Calculated properties

strontium silver gallium sulfide (SrAg2GaS4), (100) slab, about 10 Å thick (on the ordered crystal's own axes), with O for the outermost S / HSE06 hybrid DFT / calculated electronic band gap: 0.00 eV